Computed values

Q: What does r²SCAN give for Re on Al's site in Al7BN8 (space group Cm) (an ordered alloy, on the 4b site with 4 N neighbours at a mean 1.90 Å) (remark: this charge state isn't settled)?
A: The closest rhenium–nitrogen distance, charge state 0 is 1.95 Å, the distance of the Re atom from the lattice site, charge 0 is 0.33 Å, the closest rhenium–nitrogen distance, charge state -2 is 2.06 Å, the distance of the Re atom from the lattice site, charge -2 is 0.46 Å, the closest rhenium–nitrogen distance, charge state -3 is 2.15 Å and the distance of the Re atom from the lattice site, charge -3 is 0.59 Å.

Q: What does r²SCAN give for the point defect Re_In in InN (indium nitride)?
A: The closest rhenium–nitrogen distance, charge state +4 is 1.84 Å and the distance of the Re atom from the lattice site, charge +4 is 0.01 Å.

Q: What does r²SCAN give for the point defect Re_In in Al7 In1 N8 (space group Cm, #8) (chemically ordered alloy)?
A: The closest rhenium–nitrogen distance, charge state +4 is 1.83 Å, the distance of the Re atom from the lattice site, charge +4 is 0.05 Å, the closest rhenium–nitrogen distance, charge state +3 is 1.87 Å, the distance of the Re atom from the lattice site, charge +3 is 0.06 Å, the closest rhenium–nitrogen distance, charge state +2 is 1.92 Å and the distance of the Re atom from the lattice site, charge +2 is 0.07 Å.